Calculated properties

Within HSE06, antimony at the beryllium position (Sb_Be) in tetragonal BeCN₂ (space group I4̄2d, #122) (sublattice concentration 1/12) (remark: doubtful) is found to have a calculated width of the largest electronic gap close to E_F of 1.958 eV.